Calculated properties

* GaAlSeS in #156: MS0 computed E_gap 1.85 eV
* FrCs3Br4 in Cmmm, -1.5% biaxial strain in the (010) plane: DD-RSH-CAM computed E_gap 7.45 eV
* Nb2VCu in Ama2: r2SCAN computed E_gap 0.00 eV
* SbSBr in C2/m: HSE06+D3(BJ) computed E_gap 2.07 eV [measured: SbSBr (Pnma): optical gap 2.2 eV (approximate, light absorption)]
* Li2BeGeSe4 in #82: PBEsol computed E_gap 1.82 eV
* NbMo2 in Fd-3m: HSE06 computed E_gap 0.00 eV
* BFCl2 in Cmcm, at 1.5 GPa: optB88-vdW computed E_gap 4.60 eV
* CaRh2TlSn in #107, pressurized to 5 GPa: HSE12s computed E_gap 0.00 eV
* SnC in P42/mnm: r2SCAN computed E_gap 1.24 eV
* GaAl2BN4 in #82, -3% (001) biaxial strain: DD-RSH-CAM computed E_gap 5.24 eV
* BaCaSb in I4/mmm: AM05 computed E_gap 0.00 eV
* LiRuBr6 in #148: r2SCAN (remark: not the ground state; doubtful: the gap is so narrow that the bands may be crossed or inverted) computed E_gap 0.06 eV